compound & space group & system & method & result & measured \\
\hline
SnTiO$_4$ & Cmmm & holes & r2SCAN with spin–orbit coupling & max. power factor/τ (T = 300 K) 5.3 ×10¹⁰ W/(m K² s); max. power factor/τ (T = 600 K) 15 ×10¹⁰ W/(m K² s); max. power factor/τ (T = 900 K) 27 ×10¹⁰ W/(m K² s) & - \\
ferroelectric LiTaO3 & R3c & - & r²SCAN & orientationally averaged static dielectric constant ε(0) 35.8; mean polar optical phonon energy 83 meV; mean phonon frequency 47 meV & static permittivity = 43 (300 K, at 1 MHz) \\